Simulation summary

## zinc-blende AlP [F-43m], neutral P vacancy, 54-atom cell
r2SCAN results
remark: doubtful: the moment doesn't fit the electron count, so bands are partly filled on this k-mesh
M_tot per cell: 0.750 μ_B
largest atomic spin magnetic moment: 0.039 μ_B